DFT results

Within PBEsol, spinel manganese dioxide (-1.5% (001) biaxial strain) is found to have a volumetric mass density of 4.554 g cm⁻³, an average nearest-neighbor distance of 1.891 Å, a smallest first-neighbour distance of manganese of 1.891 Å, a maximum first-shell bond length around manganese of 1.903 Å and a lattice strain perpendicular to the (001) planes of 1.331 %. Experimentally, unstrained MnO2 (phase not stated) has a density of 5.03 g/cm³ (298 K).

Within PBE, HfSiC2 in R3m is found to have a volumetric mass density of 7.198 g cm⁻³, an average nearest-neighbor distance of 1.976 Å, a lattice parameter a of 3.312 Å, a c-axis lattice parameter of 16.80 Å and an average Hf-site bond length (4 nearest neighbors) of 2.139 Å.

tetragonal OsIrGe in P4/nmm, #129 was studied in PBEsol, where its volumetric mass density equals 16.62 g cm⁻³, its average nearest-neighbor distance equals 2.507 Å, its lattice parameter a equals 3.864 Å, its c-axis lattice parameter equals 6.087 Å and its average Os-site bond length (12 nearest neighbors) equals 2.682 Å.

cubic AlCNi3 in Pm-3m, #221 (-2.25% (001) biaxial strain) was studied in PBE, where its volumetric mass density equals 6.855 g cm⁻³, its average nearest-neighbor distance equals 2.011 Å, its smallest first-neighbour distance of nickel equals 1.844 Å, its maximum first-shell bond length around nickel equals 1.915 Å and its lattice strain perpendicular to the (001) planes equals 1.488 %.

Within PBE, AuGaTe2 in P4/mmm (P4/mmm order with 50% unlike pairs) is found to have a volumetric mass density of 8.692 g cm⁻³, an average nearest-neighbor distance of 2.911 Å, a lattice parameter a of 5.844 Å and a c-axis lattice parameter of 11.68 Å.

cubic VPtSi in F-43m, #216 was studied in PBEsol, where its volumetric mass density equals 9.479 g cm⁻³, its average nearest-neighbor distance equals 2.498 Å, its lattice parameter a equals 5.770 Å and its average Pt-site bond length (8 nearest neighbors) equals 2.498 Å.

Within PBE, PdCoSi4 in R-3m is found to have a volumetric mass density of 5.301 g cm⁻³, an average nearest-neighbor distance of 2.344 Å, a lattice parameter a of 3.904 Å, a c-axis lattice parameter of 19.77 Å and an average Pd-site bond length (8 nearest neighbors) of 2.495 Å.

monoclinic Ir2PtNiAl4 in Pm, #6 was studied in PBEsol, where its volumetric mass density equals 11.40 g cm⁻³, its average nearest-neighbor distance equals 2.504 Å, its lattice parameter a equals 5.209 Å, its cell length b equals 3.981 Å, its c-axis lattice parameter equals 5.558 Å and its lattice parameter β (conventional cell) equals 109.4 degrees.